crystal & space group & theory & heat of formation [eV per atom] \\
\hline
CaMg7Cu5 & Imm2 & DFT-r2SCAN & -0.07 \\
Ca$_8$In$_2$Pd & C2/m, monoclinic & DFT-r2SCAN & -0.39 \\
Sc8GaS4 & I4/m & DFT-r2SCAN & -1.33 \\
AcAsO & Cmcm, orthorhombic & DFT-r2SCAN & -2.52 \\
ClI$_3$Sn & P2$_1$, monoclinic & r²SCAN+rVV10 & -0.57 \\
Ca$_2$Cu$_2$Ir & C2/c, monoclinic & DFT-r2SCAN & -0.22 \\
BCl$_2$I$_3$Nd$_4$ & C2/m, monoclinic & r²SCAN+rVV10 & -1.58 \\
Ge$_3$Ni$_5$U & Pnma, orthorhombic & DFT-r2SCAN & -0.40 \\
Nd$_3$O$_7$Ta & Cmcm, orthorhombic & DFT-r2SCAN & -3.58 \\
Ta2MoCr & P4/mmm & DFT-r2SCAN & -0.03 \\
TaO(PO4) & Cc & DFT-r2SCAN & -2.79 \\
NaCuMnTe2 & P3m1 & r²SCAN+rVV10 & -0.59 \\
Hf$_2$Sb$_3$Zn & P-4m2, tetragonal & DFT-r2SCAN & -0.45 \\
CmHO & F-43m & DFT-r2SCAN & -2.27 \\
Ag$_3$Al$_8$Ba$_3$ & Immm, orthorhombic & DFT-r2SCAN & -0.22 \\
NiSe$_4$ & P2$_1$/c, monoclinic & r²SCAN+rVV10 & -0.13 \\
S$_8$V$_5$ & P-1, triclinic & DFT-r2SCAN & -1.17 \\
Ba$_2$PSbSn & P2$_1$/m, monoclinic & r²SCAN+rVV10 & -0.99 \\
C$_2$Hf$_3$ScSn$_2$ & P3m1, trigonal & DFT-r2SCAN & -0.84 \\
C$_{19}$H$_{11}$Br$_2$NO & P-1, triclinic & r²SCAN+rVV10 & -0.01 \\
Y3Sc7Ir4 & C2/m & DFT-r2SCAN & -0.65 \\
BaSn$_3$Zn$_4$ & P4/mmm, tetragonal & DFT-r2SCAN & -0.25 \\
LuCoH3 & Cmcm & DFT-r2SCAN & -0.53 \\
Ir$_2$Ni$_4$Pt$_3$ & C2/m, monoclinic & DFT-r2SCAN & -0.03 \\